DFT results

Crystal & Case & Theory & Remark & Calculated average position of the spin-majority impurity-derived gap band with respect to the valence band top [eV] & Calculated offset from the valence band maximum to the bottom of the majority-spin in-gap dopant band [eV] & Calculated in-gap impurity band (IB) upper edge for majority spin (VBM = 0) [eV] & Electron occupancy of the in-gap impurity band in the majority-spin channel [%] & Percentage oxygen character of the dopant-induced in-gap band in the majority spin channel [%] & Contribution of the atoms neighboring O to the majority-spin in-gap impurity band [%] \\
\hline
AlP:O (F-43m, N_O = 3.8×10²⁰ cm⁻³, 1.56% of P sites) & neutral dopants in a periodic supercell, lattice constants fixed at the undoped r2SCAN values, 3m site symmetry, without SOC & TASK on r2SCAN geometries & not checked against measurements & 1.53 & 1.40 & 1.57 & 100 & 13 & 37 \\